Computed values

rev-vdW-DF2 gives MoOCl₄(a) → MoCl₄(a) + O(a) on the Mo(321) surface with a preadsorbed chlorine density of 7.2 atoms/nm² (1.11 nm² cell) (remark: the layer rearranges into a higher form than its reference, and a lower one may exist; further bonds break past the saddle) a Mo-O bond length in the transition state (breaking bond) of 2.21 Å, a magnitude of the TS imaginary frequency with the slab atoms held fixed of 11 cm-1, a Q_ads^TS (Bader, net) of -2.24 e and a ΔZPE‡ (forward) of -0.02 eV.